Simulation summary

At the RPBE on r²SCAN geometries level, the tellurium recoil atom in Sb<sub>2</sub>Te<sub>3</sub> (tetradymite structure, PKA bonded to 6 Sb, 140-atom supercell at 0 K, r2SCAN+rVV10 lattice constants, recoil direction [0.66 -1 0.34 -0.02], 48° off the nearest bond direction, impact parameter 0.9 Å to the Te atom 4.2 Å ahead, single trajectory at a PKA energy of 15.7 eV) (remark: not checked against measurements) shows a highest potential energy of any trajectory frame, referenced to the ideal crystal of 10.92 eV.
At the DFT-r2SCAN level, the boron recoil atom in cubic BN (space group F-43m, No. 216) (184-atom simulation box at 0 K, individual trajectory at recoil energy 74 eV, 4 bonded N neighbours, impulse along [0.34 0.92 -1] at 49° to the direction towards one of them, B atom 2.5 Å forward along the recoil axis and 0.6 Å off it) (remark: not checked against measurements) shows a highest potential energy of any trajectory frame, referenced to the ideal crystal of 55.78 eV.
At the HSE06 on r²SCAN geometries level, the arsenic recoil atom in cubic AlAs (space group F-43m, No. 216) (single 29.7 eV recoil along [-0.2 -1 -0.57] in a 144-atom cell at 0 K, 4-fold Al coordination, launched 29° from the vector to a bonded neighbour, initial line of flight passing 1.2 Å from the Al atom 2.1 Å ahead) (remark: not checked against measurements) shows a highest potential energy of any trajectory frame, referenced to the ideal crystal of 24.33 eV.
According to r²SCAN molecular dynamics, the selenium recoil atom in WSe<sub>2</sub> (2H stacking, PKA with 3 bonded W, 150-atom cell, 0 K, lattice from r2SCAN+rVV10, launched along [-1 0.24 0.76 0.03] (38° from a bonded neighbour), path 1.0 Å from the Se atom 3.1 Å in front, one trajectory with 27.1 eV recoil energy) has an excess potential energy over the defect-free crystal at t = 5.48 fs of 1.39 eV, an excess potential energy over the defect-free crystal at t = 8.34 fs of 3.39 eV, an excess potential energy over the defect-free crystal at t = 12.93 fs of 7.80 eV, an excess potential energy over the defect-free crystal at t = 18.13 fs of 11.21 eV, an excess potential energy over the defect-free crystal at t = 28.34 fs of 11.56 eV and an excess potential energy over the defect-free crystal at t = 42.79 fs of 9.78 eV.
According to DFT-r2SCAN, the fluorine recoil atom in AlF<sub>3</sub> (α-AlF<sub>3</sub> lattice, atom bound to 2 Al, 176-atom simulation cell, 0 K, knock-on along [0.7 0.3 -1 0.95], 28° from the nearest bond direction, trajectory line passing 0.8 Å from the F atom 5.0 Å in front, single simulation with 42.8 eV given to the recoil) (remark: not checked against measurements) has a highest potential energy of any trajectory frame, referenced to the ideal crystal of 27.78 eV.
At the r²SCAN molecular dynamics level, the aluminum recoil atom in cubic AlSb (space group F-43m, No. 216) (144-atom simulation box at 0 K, individual trajectory at recoil energy 7.57 eV, 4 bonded Sb neighbours, impulse along [0.34 0.92 -1] at 49° to the direction towards one of them, Al atom 4.2 Å forward along the recoil axis and 1.1 Å off it) shows an excess potential energy over the defect-free crystal at t = 35.84 fs of 3.06 eV, an excess potential energy over the defect-free crystal at t = 54.35 fs of 4.62 eV, an excess potential energy over the defect-free crystal at t = 83.2 fs of 6.02 eV, an excess potential energy over the defect-free crystal at t = 122.16 fs of 6.15 eV, an excess potential energy over the defect-free crystal at t = 180.6 fs of 6.54 eV and an excess potential energy over the defect-free crystal at t = 273.12 fs of 5.58 eV.
According to r²SCAN molecular dynamics, the silicon recoil atom in Si<sub>2</sub>N<sub>2</sub>O (sinoite-type, c < b < a setting, N_3O_1 site, 200-atom supercell, 0 K, PKA direction ~3° from [100], 59° from a nearest-neighbour bond direction, impact parameter 1.5 Å to the N atom 0.9 Å ahead, one run with a 51.4 eV PKA) has an excess potential energy over the defect-free crystal at t = 3.6 fs of 4.09 eV, an excess potential energy over the defect-free crystal at t = 4.82 fs of 5.50 eV, an excess potential energy over the defect-free crystal at t = 7.33 fs of 7.61 eV, an excess potential energy over the defect-free crystal at t = 11.23 fs of 11.40 eV, an excess potential energy over the defect-free crystal at t = 16.76 fs of 15.66 eV and an excess potential energy over the defect-free crystal at t = 24.16 fs of 21.81 eV.